First-principles data

Calculations on N2H4(ads) → NH2NH(ads) + H(ads) on Ru(0001) at a C2H5 precoverage of 5.9 nm⁻² (simulation cell of 1.02 nm² in the surface plane) with harmonic transition-state theory on optB88-vdW//rev-vdW-DF2 (remark: the same calculation in rev-vdW-DF2 missed its lab check on clean surfaces' barriers) yield a log10 k_fwd (s⁻¹) at 200 °C of 8.8, a log10 k_fwd (s⁻¹) at 300 °C of 9.6, a log10 k_fwd (s⁻¹) at 400 °C of 10.2 and a log₁₀(k_−1/s⁻¹), reverse step, per site with θ = 1 for each reacting adsorbate, T = 300 °C of 0.9. With r2SCAN, we obtain for the (211) surface of FeAl (space group Pm-3m) (relaxed 16.2 Å slab, p(1×1), Al and Fe terminations from a cut that shares one atomic plane between the sides, Al-terminated surface, Fe atom 2.14 Å beneath the outermost atom) (remark: a lower, probably false magnetic state was set aside) a vertical shift from the bulk lattice site (positive towards the vacuum) of 0.13 Å, an in-plane displacement from the bulk position of 0.14 Å, a Bader charge of -1.50 e and a minimum Fe-Fe distance of 2.393 Å. With r2SCAN, we obtain for interstitial I in TiAlN2 (space group I41/amd) (another low site, I takes a site of N and pushes that atom out, I next to 3 Al and 3 Ti and 11 N, host N displaced off the lattice sites, 0.10 Å from the nearest ideal N site) (remark: rough, from a coarse k-mesh) a trace of the relaxation volume tensor of 34.6 Å3. With PBEsol, we obtain for the band of the O-H stretch of OH bonded to Hf (one mode per cell) at the reacting site before the step O-H* + MoOCl4 → O-MoOCl3* + HCl on hydroxyl-terminated monoclinic HfO2(-111) with 2.3 terminal and 2.3 bridged OH per nm² (lateral cell size 1.3 nm²) (remark: such values missed their lab check in r2SCAN+rVV10; other bonds also changed, which the equation doesn't show) an ω_harm of 3704 cm^-1. With r2SCAN, we obtain for a silicon vacancy near the interface between SiO2 and Si0.5Ge0.5(001) strained to the Si lattice (depth in Si0.5Ge0.5 = 4.9 Å relative to interface 1, first-shell neighbours 2×Ge, 2×Si) (remark: one site in one model; a nearby site is lower; a lower state of another sort isn't counted; the same calculation in HSE06 missed its lab check) an Et − Ev (-1/-2), Si0.5Ge0.5 of 0.27 eV. With PBEsol on HSE06 geometries, we obtain for a Fe dopant on a Ga site adjacent to a S dopant on an O site (Fe_Ga–S_O) in monoclinic Ga2O3 (charge 0, spin 5/2, on the O site with 3 Ga at a mean 1.91 Å and the Ga site with 6 O at a mean 2.00 Å, about C1 symmetry, nucleus: Ga with 4 O at 1.83 to 1.86 Å, 3.35 Å from the atom with the most spin) a ⁶⁹Ga quadrupole coupling constant of -14.3 MHz and a Voronoi spin population of the atom of 0.010 electrons. Calculations on a Be dopant on an Al site adjacent to an Al vacancy (Be_Al–V_Al) in w-AlN (charge -1, spin 3/2, about Cs symmetry, nucleus: Al with 4 N at 1.87 to 1.89 Å, 5.02 Å from the atom with the most spin) with PBEsol on HSE06 geometries (remark: a state with opposed spins is lower; the ground state is unsure; the isotropic part lacks core polarization) yield an a_iso(²⁷Al) of -6.86 MHz and an axial part b of the aluminum-27 hyperfine interaction (A∥ = A_iso + 2b) of 0.40 MHz. With r2SCAN+rVV10, we obtain for the band of the wag of NH2 bonded to Mo (mixed with the Mo-N stretch of NH2 bonded to Mo; one mode per cell) at the reacting site after the step O-MoCl4* + NH3 → O-MoCl3(NH2)* + HCl (earlier: MoCl5 binds at O-H and loses Cl as HCl) on Q³ α-cristobalite SiO2(101) surface (4.9 SiOH nm⁻²) (lateral cell size 1.6 nm²) (remark: the product may have lower forms; less sure, as it couples to atoms that were held) a band composition (share of the assigned motion) of 48 %. Calculations on an O atom (bonded to 3 In; 2.52 Å from the defect) at an O vacancy holding one H (charge -1; as H on metal; the missing O was bonded to 4 In; nearest metals In at 1.7 Å, In at 2.4 Å, In at 2.5 Å, In at 2.5 Å and Zn at 2.8 Å) in amorphous oxide of In and Zn in the atomic ratio 2:1 with HSE06 on r2SCAN geometries (remark: such values missed their lab check; a learned potential made the glass; it may ionize in a larger cell; metals trap two of the electrons, and in HSE06 such forms are almost never as stable as charge +1; includes a lasting rearrangement of the glass) yield a C_Q(¹⁷O) of 3.87 MHz. With r2SCAN, we obtain for a Si dopant on a Ge site adjacent to a Si dopant on a Ge site (Si_Ge–Si_Ge) in rutile GeO2 (space group P42/mnm) (charge state 0) a Bader charge on a single O atom at 0.7 Å from the defect centre of -1.50 e, a ⟨q_Bader⟩ over 3 O atoms at 2.1 Å from the defect centre of -1.41 e, a ⟨q_Bader⟩ over 2 O atoms at 2.5 Å from the defect centre of -1.39 e, a ⟨q_Bader⟩ over 2 Ge atoms at 2.6 Å from the defect centre of 2.57 e, a ⟨q_Bader⟩ over 3 O atoms at 2.8 Å from the defect centre of -1.41 e and a Bader charge on a single O atom at 3.4 Å from the defect centre of -1.40 e. Calculations on an O atom (bonded to 4 In; 2.73 Å from the defect) at interstitial H (charge +1; as a hydroxyl; nearest metals Ga at 2.4 Å, In at 2.6 Å, In at 2.7 Å, Zn at 2.8 Å and In at 3.0 Å) in amorphous In-Ga-Zn oxide (In:Ga:Zn = 3:1:1) with LAK on r2SCAN geometries (remark: such values missed their lab check; a learned potential made the glass; the sign means little, as η is near 1) yield a C_Q(¹⁷O) of -2.04 MHz. With r2SCAN, we obtain for an O atom (bonded to 2 In and 2 Zn; 3.71 Å from the defect) at an O vacancy (charge 0; the missing O was bonded to 2 In and 1 Ga; nearest metals In at 1.6 Å, Ga at 1.7 Å, In at 2.4 Å, Zn at 3.3 Å and In at 3.6 Å) in a-In–Ga–Zn–O with cation ratio In:Ga:Zn = 5:1:6 (remark: not checked against measurements; a learned potential made the glass; it may ionize in a larger cell; with the core hole its sign may differ) an initial-state O 1s core-level binding energy shift relative to the O average in the defect-free film of 0.27 eV and an O 1s binding energy shift in the initial-state approximation, relative to the same atom without the defect of -0.09 eV. With rev-vdW-DF2, we obtain for the reaction RhCl(CO)2* → RhCl(CO)* + CO* on Rh(211) precovered with 11.2 H per nm² (1.07 nm² cell) (remark: this method missed its lab check on clean surfaces' barriers; the barrier may be too high, as the path starts above the reactants' lowest state; any barrier to entering the layer is left out) an ETS − E(gas-phase reactant) of -3.49 eV. With RPBE on r2SCAN geometries, we obtain for a Ga dopant on a Ta site (Ga_Ta) in TaC (space group Fm-3m) (chemical potentials bounded by the elemental phases or spontaneous vacancy formation, competing compounds not considered) (remark: not checked against measurements) a defect formation energy of dissolved Ga, Ta-rich chemical potentials, bulk Ga reference of 2.88 eV and a defect formation energy of dissolved Ga, C-rich chemical potentials, bulk Ga reference of 2.46 eV. Calculations on a Ga dopant on an Al site adjacent to a Ga dopant on an Al site (Ga_Al–Ga_Al) in alpha-Al2O3 (charge +1, spin 1/2, about C1 symmetry, nucleus: Al with 6 O at 1.82 to 1.99 Å, 1.86 Å from the atom with the most spin) with PBEsol on HSE06 geometries yield a ²⁷Al quadrupolar coupling constant of -3.13 MHz and a Voronoi spin population of the atom of -0.004 electrons. Calculations on a Fe dopant on a Bi site (Fe_Bi) in rhombohedral Bi2Se3 with HSE06 (remark: spin-orbit coupling matters here, and is left out; less sure for a partly filled d or f shell; this method missed its lab check) yield a (0/1-) CTL above the VBM of 0.23 eV and a (0/1-) CTL below the CBM of 0.60 eV. Calculations on an intact C–O bond near the interface between SiO2 and 4H-SiC(1-100) (0.4 Å into the amorphous SiO2 from interface 1, total charge 0, reaction: C-O + HF → C-F + H-O) with HISS (remark: one path at one site in one model; may include a change elsewhere in the stack; not checked against measurements) yield a forward activation energy of 2.21 eV, an energy of the transition state relative to the final state of 1.03 eV and an energy difference between final and initial states, E_f − Ei of 1.18 eV. With LAK ΔSCF on r2SCAN geometries, we obtain for a Zn atom (neighbours O at 1.93, 1.94 and 2.02 Å; H at 1.71 Å; nearest metal Zn at 2.73 Å; 1.71 Å from the defect) at an O vacancy holding one H (charge +1; as H on metal; the missing O was bonded to 4 Zn; nearest metals Zn at 1.9 Å, Zn at 2.0 Å, Zn at 2.1 Å, Zn at 2.1 Å and Zn at 3.5 Å) in amorphous In-Zn oxide (In:Zn = 1:5) (remark: not checked against measurements; a learned potential made the glass; without the cell's charged background, about 0.2 eV higher per unit of positive charge) a core-electron binding energy shift ΔCEBE of Zn 2p from the Zn mean in the defect-free film of 0.17 eV. Calculations on vacancy-assisted Pd migration in TaN (space group P-62m) (Ta-site substitutional–vacancy pair, vacancy also on the Ta site) with PBEsol on r2SCAN geometries (remark: the same calculation in r2SCAN missed its lab check; may not be converged with the cell's size) yield an activation energy of diffusion at a fixed vacancy concentration of 3.83 eV. Calculations on one impact of a neutral 25 eV Ar atom on monolayer of WS2 (incident along the normal, aimed at a point 0.1 Å from the highest atom, which is S, on a line that passes 0.10 Å from S at the top and 1.73 Å from W 1.6 Å below the top, slab at 0 K, at the moment of the greatest force on the projectile) with r2SCAN+rVV10 on r2SCAN geometries (remark: not checked against measurements; one trajectory, not a mean) yield a system potential energy measured from that of the unperturbed target and the free projectile of 12.52 eV. Calculations on the removal of one surface atom as SiBr4(g) on Si–Co–Si-terminated CoSi2(111) dosed from the pristine state to 12.8 adsorbed Br per nm² (lateral cell area of 1.10 nm²) with RPBE//r2SCAN+rVV10 (remark: not checked against measurements; a rebuilt layer, which a real surface needn't reach; an upper bound) yield a removal energy at the easiest site found, with any ligands taken from the surface of -1.58 eV. Calculations on CH3CH(CH3)OH(ads) → CH3CH(CH3)O(ads) + H(ads) on Ir(111) at a PF3 precoverage of 2.9 nm⁻² (simulation cell of 1.03 nm² in the surface plane) with optB88-vdW//rev-vdW-DF2 (remark: the same calculation in rev-vdW-DF2 missed its lab check on clean surfaces' barriers; any barrier to entering the layer is left out) yield an ETS − E(gas-phase reactant) of -0.30 eV. Calculations on the gas-phase protolysis MoO2(acac)2 + H2O2 → MoO2(acac)(OOH) + Hacac (Hacac: acetylacetone (enol), acac: acetylacetonate) with transition-state theory with Eckart tunneling on r2SCAN-D4//ωB97X-D3(BJ) (remark: the same calculation in ωB97M-V missed its lab check on rates) yield a log10(k∞/cm³ molecule⁻¹ s⁻¹) at 100 °C of -13.3, a log10(k∞/cm³ molecule⁻¹ s⁻¹) at 200 °C of -13.6, a log10(k∞/cm³ molecule⁻¹ s⁻¹) at 300 °C of -13.8 and a log10(k∞/cm³ molecule⁻¹ s⁻¹) at 400 °C of -13.8. With r2SCAN, we obtain for a free-standing 0.98 nm diameter [0001] nanowire of Al3Ir (space group P63/mmc) (38 atoms/cell, cell formula Al28Ir10) (remark: partly reconstructed from the ideal cut; magnetic here, unlike the bulk, perhaps spuriously) an average bond length change upon relaxation from the ideal cut of -0.3 % and a greatest width of the nanowire between atomic centres of 8.4 Å. With PBEsol on HSE06 geometries, we obtain for a Tc substitutional on Ga in Ga1 N1 (charge +2, spin 1, about C3v symmetry, nucleus: Ga with 4 N at 1.92 to 2.02 Å, 3.24 Å from the atom with the most spin, mean of 6 alike) (remark: the isotropic part lacks core polarization) a ⁶⁹Ga isotropic hyperfine coupling of 35.6 MHz and an anisotropic part (A∥ − a_iso)/2 of the ⁶⁹Ga hyperfine interaction of 3.48 MHz. Calculations on an O atom (bonded to 1 Ga and 3 Zn; 3.03 Å from the defect) at interstitial H (charge -1; as a hydroxyl; nearest metals Ga at 2.5 Å, Zn at 2.6 Å, Zn at 2.7 Å, Ga at 2.7 Å and Ga at 3.6 Å) in amorphous oxide of Ga and Zn in the atomic ratio 1:1 with LAK on r2SCAN geometries (remark: such values missed their lab check; a learned potential made the glass; metals trap two of the electrons; includes a lasting rearrangement of the glass) yield a C_Q(¹⁷O) of 2.20 MHz. With r2SCAN ΔSCF on HSE06 geometries, we obtain for an O atom (bonded to 2 Si at 1.64 Å with an angle of 129°; 2.5 Å from the defect's centre; 1.8 Å into the Si from the interface) at a regular Si-Si bond with added NH (charge 0; 1.2 Å into the Si from the interface) in a stack of model structure 3 for the SiO2-on-Si(001) system (remark: atoms' shifts narrowly missed their lab check; one small model of the interface; includes this model's interface dipole) an O 1s chemical shift from the average binding energy in the bulk-like region of the amorphous SiO2 in the absence of the defect of -1.47 eV. With ωB97M-V//ωB97X-D3(BJ), we obtain for gaseous Ti(NCO)(NMe2)2 (name: bis(dimethylamido)(isocyanato)titanium) (remark: not checked against measurements) an IE_ad of 6.56 eV. With HSE06, we obtain for an O atom (bonded to 1 Ga at 1.83 Å, 1 Al at 1.86 Å and 1 Zn at 1.98 Å; 3.0 Å from the defect's centre; 0.8 Å into the amorphous InGaZnO4 from the interface) at a Ga vacancy with added 2 H (charge -1; 2.3 Å into the amorphous InGaZnO4 from the interface) in a stack of amorphous Al2O3/amorphous InGaZnO4 heterostructure (remark: one small model of the interface; includes a wider rearrangement of the stack; an unsure alignment; the passivant doesn't stay bonded at the defect) an O IAO charge (ground state) of -0.96 e. Calculations on the aqueous cleavage of the Si-O bond of SiF3-OSiH3 (a cluster model of SiO2) by water (1 further explicit water, in pure water, associative path) with r2SCAN-D4/SMD//B3LYP-D4 (remark: this method missed its lab check) yield a ΔG of the reactant complex vs. separated reactants (25 °C) of 15.7 kJ/mol, a Gibbs energy change from the separated reactants to the first intermediate (adduct) at 25 °C of 10.8 kJ/mol, a Gibbs free energy of TS2 (2 H transfers) relative to the separated reactants at 25 °C of 43.6 kJ/mol, a Gibbs energy ΔG of the 2nd intermediate (addition complex) relative to the infinitely separated reactants at 25 °C of 24.5 kJ/mol, a TS3 free energy vs. free reactants (Si-O bond rupture, 25 °C) of 27.7 kJ/mol and a G(product complex) − G(separated reactants) at 25 °C of 16.9 kJ/mol. Calculations on interstitial Pd (Pd_i) in zincblende ZnS (in the most stable geometry along its diffusion pathway) with PBEsol (remark: not checked against measurements) yield a relaxation volume in charge state 0 of 10.0 Å3. Calculations on interstitial Ge (Ge_i) in monoclinic ZrO2 (space group P21/c) (in the most stable geometry along its diffusion pathway) with HSE06 (remark: a rival form or path lies close; not checked against measurements) yield a relaxation volume in charge state 0 of 12.7 Å3.